First-principles data

Formula & Symmetry & System & Functional & Remark & Result & measured \\
\hline
gaseous IrOI & - & name: iodooxoiridium & PBE0-D3(BJ)//ωB97X-D3(BJ) & not checked against measurements; a ground state's spin is unsure & vertical ionization potential 9.27 eV; IE_ad 9.16 eV; EA (adiabatic) 2.70 eV & - \\
gas-phase dissociative ionization e⁻ + n-C6H14 → CH3CH2CH2CH2CH2⁺ (rearranged) + CH3 + 2 e⁻ & - & parent molecule: hexane & B2GP-PLYP-D3(BJ)//ωB97X-D3(BJ) & this method's mean absolute error is over its lab check's limit & thermochemical threshold at 0 K 10.59 eV & - \\
amorphous InGaZnO4 (cooled at 270 K/ps) & - & O atom (bonded to 1 In and 2 Ga; 3.41 Å from the defect) at interstitial H (charge +1; as a hydroxyl; nearest metals Ga at 2.4 Å, Zn at 2.6 Å, Ga at 2.6 Å, In at 2.7 Å and In at 2.7 Å) & r²SCAN & not checked against measurements; a learned potential made the glass; without the cell's charged background, about 0.2 eV higher per unit of positive charge; with the core hole its sign may differ & O 1s binding energy shift without final-state effects, relative to the O average in the defect-free film 0.44 eV; defect-induced initial-state shift in the O 1s binding energy of the same atom 0.15 eV & - \\
monoclinic (P21/c) HfO2 with Y on 6.25% of the cation sites and Ta on 6.25% of the cation sites & - & stress-free, one quasi-random Hf28Y2Ta2O64 cell & HSE06 on r²SCAN+rVV10 geometries & not checked against measurements & HOMO energy relative to the polar Pca2_1 phase, anion-aligned 0.03 eV; conduction band minimum relative to that of the polar Pca21 phase (aligned at the anions) -0.12 eV & - \\
As substituting for Si at the coincidence interface of C54 TiSi2(001) with two sheets of graphene & - & most stable site, one solute atom per 0.59 nm², matched at 1:4 surface cells, rotated by 0.1°, graphene strained by -2.8% and -3.4%, with a the shortest axis and c the longest & r²SCAN+rVV10 & an idealized interface, with no sites tried inside the graphene & nearest Si neighbour distance from the As solute 2.45 angstrom; nearest Ti neighbour distance from the As solute 2.52 angstrom; nearest C neighbour distance from the As solute 3.24 angstrom; As solute charge from Bader analysis -0.88 e; As solute Voronoi volume 19.3 Å3 & - \\
amorphous indium-zinc oxide (1:1 In:Zn) & - & O atom (bonded to 1 In and 3 Zn; 3.02 Å from the defect) at interstitial H (charge -1; as a hydroxyl; nearest metals Zn at 2.5 Å, In at 2.6 Å, In at 2.7 Å, Zn at 2.8 Å and In at 2.8 Å) & LAK on r²SCAN geometries & such values missed their lab check; a learned potential made the glass; it may ionize in a larger cell; metals trap two of the electrons, and in HSE06 such forms are almost never as stable as charge +1; includes a lasting rearrangement of the glass; the sign means little, as η is near 1 & nuclear quadrupole coupling constant C_Q of ¹⁷O -1.75 MHz & - \\
wurtzite ZnO & P63mc & interstitial H & r²SCAN with HSE06 band edges + a hydrogenic model with r²SCAN's band mass & the host's gap may be too narrow & ε(+1/0) − E$_{v}$ 2.51 eV; E$_{c}$ − ε(+1/0) 0.03 eV & ZnO (P63mc): defect level below the conduction band 37 meV (for H, donor, interstitial H, first of two listed values, photoluminescence), defect level below the conduction band 37 meV, or 0.037 eV (for H, donor, interstitial) \\
gas-phase dissociative ionization e⁻ + Nb(NtBu)(OH)3 → Nb(OH)3⁺ + NtBu + 2 e⁻ & - & - & PBE0-D3(BJ)//ωB97X-D3(BJ) & not checked against measurements & thermochemical threshold at 0 K 11.85 eV & - \\
dissociative electron attachment to gas-phase IrF(NH$_{2}$) forming NH$_{2}$⁻ and IrF & - & - & r²SCAN-D4//ωB97X-D3(BJ) & not checked against measurements; includes a large, rough spin-orbit shift; a ground state's spin is unsure & thermochemical threshold at 0 K 3.27 eV & - \\
O-transfer step from adsorbed RuO(C$_{6}$H$_{6}$) to the Ru(10$\bar{1}$1) surface, RuO(C$_{6}$H$_{6}$)* → Ru(C$_{6}$H$_{6}$)* + O* & - & - & harmonic transition-state theory on RPBE//rev-vdW-DF2 & close to its periodic image, so may depend on the cell's size & log₁₀ of the forward rate constant k$_{f}$ (s⁻¹) at 200 °C 9.4; log₁₀ of the forward rate constant k$_{f}$ (s⁻¹) at 300 °C 10.1; log₁₀ of the forward rate constant k$_{f}$ (s⁻¹) at 400 °C 10.5; base-10 logarithm of the per-site reverse rate constant in s⁻¹ at 300 °C and unit coverages 9.1 & - \\
Si$_{2}$H$_{5}$⁺ + H + 2e⁻ channel in electron ionization of gaseous Si$_{2}$H$_{6}$ & - & - & PBE0-D3(BJ)//ωB97X-D3(BJ) & not checked against measurements & thermochemical threshold at 0 K 11.32 eV & - \\
decomposition of surface-bound cyclopentadienyl into an adsorbed CCHCHCHCH ring and one hydrogen adatom on the silicon-terminated (10$\bar{1}$2) face of NbSi$_{2}$ & - & - & harmonic transition-state theory on r²SCAN+rVV10//rev-vdW-DF2 & the same calculation in rev-vdW-DF2 missed its lab check on barriers; the surface itself rearranges & base-10 logarithm of the per-site reverse rate constant in s⁻¹ at 300 °C and unit coverages 0.4 & - \\